Calculated properties

According to PBEsol+DMFT, Mg4RuCu3 (P4/mmm) has a largest lasting moment of a d shell in the paramagnet of 0.115 μB, a largest instantaneous moment of a d shell of 1.266 μB and a mass enhancement of the quasiparticles of 1.089.

According to PBEsol+DMFT, Mn2Ge (P63/mmc) (+2.25% biaxial strain parallel to (0001), zero out-of-plane strain) has a largest lasting moment of a d shell in the paramagnet of 2.846 μB and a largest instantaneous moment of a d shell of 3.171 μB.

At the PBEsol+DMFT level, CrVO4 (C2/m) shows a largest lasting moment of a d shell in the paramagnet of 2.838 μB and a largest instantaneous moment of a d shell of 3.014 μB.

At the PBEsol+DMFT level, CoAs2O6 (P-31m) shows a largest lasting moment of a d shell in the paramagnet of 2.886 μB and a largest instantaneous moment of a d shell of 2.909 μB.

According to PBEsol+DMFT, A-site-ordered perovskite YCr4Cu3O12 has a largest lasting moment of a d shell in the paramagnet of 2.238 μB and a largest instantaneous moment of a d shell of 2.602 μB.

According to PBEsol+DMFT, MnCo2InN (P4/mmm) (uniaxially strained by -1.6% along [001]) has a largest lasting moment of a d shell in the paramagnet of 2.515 μB and a largest instantaneous moment of a d shell of 2.938 μB.

According to PBEsol+DMFT, Cr8Co (I4/mmm) (ε_biax = +3% in the (001) plane) has a largest lasting moment of a d shell in the paramagnet of 0.947 μB, a largest instantaneous moment of a d shell of 2.035 μB and a mass enhancement of the quasiparticles of 1.848.

At the PBEsol+DMFT level, Tl2VSCl5 (I4mm) (+1% biaxial strain in the (001) plane) shows a largest lasting moment of a d shell in the paramagnet of 0.036 μB and a largest instantaneous moment of a d shell of 1.625 μB.